Computed values

| Crystal | Case | Method | Result |
|---|---|---|---|
| first activated complex formed as H3PO4 splits the tin–oxygen bond of Sn(OH)-OSnOH (a cluster mimicking SnO) in aqueous solution | 3 further explicit waters, etchant at 1 mol/L, a path on which the metal first binds the new group; at this point: Sn-O forms | B3LYP-D4/C-PCM | Sn-O bond distance (bond to the leaving group) 2.169 Å; unsigned wavenumber of the imaginary mode 47 cm⁻¹; interatomic distance r(Sn-O) for the developing bond 2.997 Å; angle between the forming bond and the leaving-group bond 60 ° |
| first activated complex formed as H3PO4 splits the tin–oxygen bond of Sn(OH)3-OSn(OH)3 (a cluster mimicking SnO2) in aqueous solution | 1 further explicit water, etchant at 1 mol/L, a path on which the metal first binds the new group; at this point: Sn-O forms | B3LYP-D4/C-PCM | Sn-O bond distance (bond to the leaving group) 1.953 Å; unsigned wavenumber of the imaginary mode 59 cm⁻¹; interatomic distance r(Sn-O) for the developing bond 2.977 Å; angle between the forming bond and the leaving-group bond 87 ° |
| first transition state for cleavage of the Sn–O bond in the SnO2 cluster model Sn(OH)F2-OSn(OH)3 by HF2⁻ in aqueous solution | 3 further explicit waters, etchant at 1 mol/L, a path on which the metal first binds the new group; at this point: Sn-F forms and H transfer | B3LYP-D4/C-PCM | Sn-O bond distance (bond to the leaving group) 2.116 Å; unsigned wavenumber of the imaginary mode 67 cm⁻¹; interatomic distance r(Sn-F) for the developing bond 3.245 Å; angle between the forming bond and the leaving-group bond 89 ° |